First-principles data

At the LDA level, SnCdCu2O4 in P-3m1 (+0.8% equibiaxial strain in (11-20)) shows an E_strained − E_unstrained of 1.026 meV per atom and a ⟨σ∥⟩ (tension positive) of 1.615 GPa. At the mBJ level, Cr2MgO4 in I41/amd (+1% equibiaxial strain in (001)) (remark: doubtful) shows a CBM effective mass of 1.94 m_e. At the GGA-PBE level, Cr2CGe in P63/mmc (lattice fixed to that of Ti2CGe) shows a net spin moment of 0.60 Bohr magnetons per atom. According to PW91, Nb2TaC3 in Immm (+1% equibiaxial strain in (001)) has an atomic volume of 11.5 Å³ per atom. According to GGA-PBE, CoNi7Al8 in Pmmm (+0.5% biaxial strain in the (001) plane) has an electronic density of states near the Fermi level (within about 0.4 eV) of 0.470 states/eV per atom, a near-EF spin polarization of -2.91 %, a highest spin magnetic moment among all atomic sites of 0.519 μB, an E_strained − E_unstrained of 0.267 meV per atom and a ⟨σ∥⟩ (tension positive) of 0.889 GPa. At the MACE-MPA-0 (machine-learned potential) level, CoPd3Si4 in Pm shows a B0 of 156 GPa. At the MS2 level, Sn3SiC4 in P-43m (-0.5% biaxial strain in the (001) plane) shows a harmonic average of the effective mass of holes over crystal directions of 0.498 m_e. According to GGA-PBEsol, HfSrO3 in Imma (-0.5% [100] uniaxial strain) (remark: without LO-TO splitting) has a highest optical phonon frequency at Γ of 823 1/cm. At the GGA-PBE level, ordered Ta0.5Nb0.5C in P-6 (lattice fixed to that of TaNbN2) shows an electronic density of states near the Fermi level (within about 0.4 eV) of 0.577 states/eV per atom. At the GLLB-SC level, Cd2SeSO8 in Amm2 (+1.6% biaxial strain in the (001) plane, other dimensions held) shows a harmonic average of the effective mass of holes over crystal directions of 2.231 m_e. At the r²SCAN+rVV10 level, NbBiSr2O6 in P4/mmm (remark: doubtful: it includes the strain energy of another functional's geometry) shows an enthalpy of formation of -2.55 eV/atom. At the GGA-PBEsol level, ordered Zr0.4Ti0.6 in R-3m shows an enthalpy of formation of 0.12 eV/atom. At the PW91 level, NbTiSr2Se6 in P4/mmm shows an atomic volume of 26.3 Å³ per atom. According to PBE+D3(BJ), Sr2NCl in R-3m (-1% equibiaxial strain in (0001)) has a calculated minimum vertical band gap of 1.838 eV. At the RPBE level, InS in Fm-3m (remark: doubtful: it includes the strain energy of another functional's geometry) shows a relative energy E_rel (reference: Pnnm structure) of 139.7 meV per atom. At the r²SCAN level, ordered Ta0.25Nb0.75 in Fm-3m shows an atomic volume of 18.2 Å³ per atom.